Simulation summary

Q: What does HSE06 give for the C14H8AgN5(110) surface (space group C2/c) (Ag termination above N, H and N, from the bulk band edges)?
A: The electron affinity is 3.31 eV.

Q: What does HSE06 give for the Li2CdSiO4(120) surface (space group Pmn21) (Li termination above CdO, O and LiO2, from the bulk band edges)?
A: The VBM depth below vacuum is 6.77 eV.

Task: estimate the r2SCAN result for the (001) surface of TiNbIr2 (space group P4/mmm) (ending in half a plane of Ti over Ir).
Answer: direction-averaged surface stress (tensile positive) 4.6 N/m

Q: What does r2SCAN give for the BaRuO4F(021) surface (space group P-1) (O termination above O, O, O and BaRuF, from the bulk band edges)?
A: The electron affinity is 5.40 eV.

Task: estimate the HSE06 result for the Pb6CdTeO10(001) surface (space group C2221) (Pb termination above a half layer of O and O, from the bulk band edges).
Answer: VBM depth below vacuum 5.81 eV

Task: estimate the r2SCAN with HSE06 band edges result for interstitial H in YOF (space group P21/c) (in the growth that favours it most).
Answer: formation energy at the VBM for charge state +1 -1.71 eV and formation energy at the VBM for charge state -1 5.83 eV

Q: What does r2SCAN give for the Hf6NiSb2(0001) surface (space group P-62m) (Hf3Sb2 termination above Hf3Ni)?
A: The WF is 3.99 eV.

Q: What does r2SCAN with HSE06 band edges give for V(O) in HZO (space group P-4m2) (2g (0, 0.5, 0.2), in the defect's most favourable growth limit) (remark: further charges may be stable)?
A: The formation energy at the VBM for charge state +2 is -8.13 eV, the formation energy at the VBM for charge state +1 is -3.44 eV and the formation energy at the VBM for charge state 0 is 1.09 eV.

Q: What does r2SCAN with HSE06 band edges give for Al(Hf) in hafnium germanate (space group I41/a)?
A: The E_ZPL (electron capture, initial charge 0) is 4.98 eV, the reorganization energy for electron capture by the q = 0 defect is 1.13 eV, the mean energy of the phonons coupled to electron capture by a center of charge 0 is 62 meV, the classical nonradiative multiphonon (NMP) barrier for electron capture in charge state 0 is 3.26 eV, the peak photon energy emitted if electron capture by the 0 charge state is radiative is 3.85 eV and the PL FWHM (300 K, electron capture, initial charge 0) is 0.68 eV.

Q: What does r2SCAN with HSE06 band edges give for Ho on Ca's site in CaSi(BO3)2 (space group R-3)?
A: The ZPL for capture of a valence-band hole (initial charge state 0) is 6.69 eV, the relaxation energy E_rel (hole capture, initial charge 0) is 2.17 eV, the average phonon energy for hole capture in charge state 0 is 94 meV, the Huang–Rhys factor (lower bound) for hole capture in the 0 charge state is 23.1, the classical hole capture barrier from the configuration coordinate diagram (initial charge 0) is 2.35 eV and the free-to-bound emission peak (radiative hole capture, initial q = 0) is 4.52 eV.

Q: What does HSE06 give for a nearest-neighbor Zn(Al)–Si(Al) pair in alpha-alumina (space group R-3c) (remark: some electrons of Si_Al–Zn_Al(-4) may be the host's own; Si_Al–Zn_Al(-4) may not be converged)?
A: The transition level (-4/-2) above E_v is 8.09 eV and the transition level (-4/-2) below E_c is 0.01 eV.

Q: What does r2SCAN give for AlB2-type NbB2 (space group P6/mmm)?
A: The shortest B–B distance is 1.79 Å and the minimum Nb–B interatomic distance is 2.44 Å.

Task: estimate the r2SCAN+rVV10 result for the SrMg2Sb2(10-12) surface (space group P-3m1) (a half layer of Sr termination above Mg).
Answer: surface relaxation Δz of the outer Sr atoms (relative to the slab center, outward positive) -0.20 Å

Task: estimate the r2SCAN with HSE06 band edges result for Si(i) in chalcopyrite zinc silicon arsenide (space group I-42d).
Answer: transition level (0/+2) above E_v 0.71 eV, transition level (0/+2) below E_c 1.06 eV, acceptor level (-1/0) above E_v 1.41 eV, acceptor level (-1/0) below E_c 0.35 eV, double acceptor level (-2/-1) above E_v 1.62 eV and double acceptor level (-2/-1) below E_c 0.14 eV

Task: estimate the r2SCAN+rVV10 result for the Ca6Se5S(10-1) surface (space group C2/m) (Ca6Se5S termination above Ca6Se5S).
Answer: calculated surface gap 2.47 eV

Q: What does r2SCAN+rVV10 give for NbPt2Se3 (space group P21/m)?
A: The formation energy from the elements is -0.51 eV atom⁻¹.